crystal  symmetry  functional  remark  ΔE_f [eV atom⁻¹]
LaMg2Zn2  C2/m, monoclinic  DFT-PBEsol  -  -0.17
Ba2PdGa  R3m, rhombohedral  r2SCAN+rVV10  -  -0.53
La2AuO2  I4/mmm, tetragonal  DFT (r2SCAN)  -  -2.76
NbPt2  Fd-3m, cubic  DFT (r2SCAN)  -  -0.32
CuSn  P21/m, monoclinic  DFT (LDA)  -  0.05
MgPtIn  I4mm  hybrid DFT (HSE06)  doubtful: it includes the strain energy of another functional's geometry  -0.65
Cd5SSe2Te2  R3m, rhombohedral  hybrid DFT (HSE06)  -  -0.50
In3GaN2Sb2  C2/m, monoclinic  r2SCAN+SOC  -  0.39
Ba4Cl3FAt4  I-42m, tetragonal  rVV10  -  -2.48
Sr4SiGeO8  F222, orthorhombic  r2SCAN+D3(BJ)  -  -3.03
Na4GaBr5  I4/m, tetragonal  LAK  doubtful: it includes the strain energy of another functional's geometry  -1.69
Cd4MgTe5  R3m  DFT (r2SCAN)  -  -0.66
La2AsTe  R-3m  hybrid DFT (HSE06)  -  -1.89
Sr5AsP7  Cm  DFT (LDA)  doubtful: it includes the strain energy of another functional's geometry  -0.92
Sn2Sc2Te5  P-3m1, trigonal  DFT (r2SCAN)  doubtful: it includes the strain energy of another functional's geometry  -0.86
GaAlSe3  Cc, monoclinic  DFT-PBEsol  -  -0.68